Simulation summary

- amorphous SiO2 surface with 4.1 OH nm⁻², etch step (*O)SiF3 + HF(g) + NH3(g) → *OH + NH3(g) + SiF4(g) (HF breaking the last Si-O back bond, with NH3 as the proton's relay; once the site has reacted with 2 HF), at a site where one Si atom starts bonded to F at 1.57, F at 1.57, F at 1.57, O at 1.59 Å, 1.45 nm² cell: r2SCAN+rVV10 (remark: this method missed its lab check on barriers; a higher saddle may lie on the way; a lower path may exist; one patch of a glass that a learned potential made; one site of one small amorphous model; the saddle covers only a later part of the step; the saddle may be that of another motion; the surface is metastable, as it has a lower form) forward activation energy, relative to the initial state (IS) 1.07 eV, max_(i<j) (Ej − Ei) along the reaction path, including desorption 1.91 eV
- Si0.5Ge0.5(100)-(2×1), with one H on each dimer atom, etch step (*Ge)(*Si)GeF2 + HF(g) → (*Ge)GeF3 + *SiH (HF breaking the Ge-Si back bond; once the site has reacted with 1 HF), at the Ge that starts bonded to F at 1.75, F at 1.77, Si at 2.39 and Ge at 2.43 Å, whose 2.39 Å bond breaks, 1.22 nm² cell: HSE06-D3(BJ)//r2SCAN+rVV10 with a ωB97M-V cluster correction (remark: r2SCAN+rVV10 missed its lab check on barriers; one random arrangement of the alloy) forward barrier from the adsorbed state 2.20 eV, TS energy relative to isolated reactants 1.81 eV, Ea,rev 2.09 eV
- β-Si3N4(0001) surface with 6.0 NH2/nm² and 6.0 NH/nm², reaction N-SiH2(NHtBu)* + H → N-SiH2* + tBuNH2 (ligand's removal by a hydrogen atom; following N-H* + SiH2(NHtBu)2 → N-SiH2(NHtBu)* + tBuNH2; the grafted Si is bonded to one NH of the surface), 1.50 nm² cell: HSE06-D3(BJ)//r2SCAN+rVV10 with a CCSD(T) cluster correction (remark: not checked against measurements; the saddle covers only part of the step) forward barrier from the adsorbed state 0.53 eV, TS energy relative to isolated reactants 0.57 eV, ΔE‡_rev (adsorbed products → TS) 0.18 eV
- Ge(100)-2×1 with the dangling bond of every dimer atom saturated by one H, etch step (*Ge)2(*GeH)GeH + H2O(g) + H2O(g) → (*Ge)2GeH(OH) + *GeH2 + H2O(g) (H2O breaking the Ge-Ge dimer bond, with a second H2O as the proton's relay), 1.28 nm² cell: HSE06-D3(BJ)//r2SCAN+rVV10 with a ωB97M-V cluster correction (remark: r2SCAN+rVV10 missed its lab check on barriers) forward barrier from the adsorbed state 1.37 eV, ΔE_overall (maximum of later-state minus earlier-state energy, incl. desorption) 1.37 eV